Simulation summary

r²SCAN run on HfPdAs₂ (P4/nmm, No. 129) finished: mean Hf Bader volume = 13.7 Å3, mean Pd Bader volume = 16.0 Å3, mean As Bader volume = 19.8 Å3
r²SCAN run on Mn2Fe3 (C2/c) finished: mean Mn Bader volume = 12.8 Å3, mean Fe Bader volume = 13.6 Å3
r2SCAN+U run on BaCoP₂O₇ (P2₁/c, No. 14) finished: mean Ba Bader volume = 23.5 Å3, mean Co Bader volume = 10.8 Å3, mean P Bader volume = 2.8 Å3, mean O Bader volume = 15.5 Å3
r2SCAN+rVV10 run on 1T-Sc₂CCl₂ finished: mean Sc Bader volume = 9.6 Å3, mean C Bader volume = 18.0 Å3, mean Cl Bader volume = 26.5 Å3
r²SCAN run on Ca₃YS₄ (Pmmm, No. 47) finished: mean Ca Bader volume = 13.1 Å3, mean Y Bader volume = 15.5 Å3, mean S Bader volume = 31.0 Å3
r²SCAN run on CuBeAsO₄ (I-4, No. 82) finished: mean Cu Bader volume = 13.1 Å3, mean Be Bader volume = 1.4 Å3, mean As Bader volume = 7.6 Å3, mean O Bader volume = 14.0 Å3
r²SCAN run on Mn₄ZnAlC₂ (P-6m2, No. 187) finished: mean Mn Bader volume = 10.7 Å3, mean Zn Bader volume = 15.8 Å3, mean Al Bader volume = 14.0 Å3, mean C Bader volume = 9.3 Å3
r²SCAN run on Fe4Rh3 (I4/mmm) finished: mean Fe Bader volume = 11.0 Å3, mean Rh Bader volume = 15.9 Å3